## w-aluminium nitride, Au incorporated on the Al sublattice (Au_Al), charge 0, spin 1, about C1 symmetry, nucleus: Al with 4 N at 1.88 to 1.90 Å, 3.12 Å from the atom with the most spin
HSE06 results
quadrupole coupling eQVzz/h of ²⁷Al: 3.20 MHz
field-gradient asymmetry η: 0.36
net spin on the atom (in its Voronoi cell): 0.001 electrons
net s spin on the atom (in its PAW sphere): -0.002 electrons
net p spin on the atom (in its PAW sphere): -0.002 electrons
net d spin on the atom (in its PAW sphere): 0.002 electrons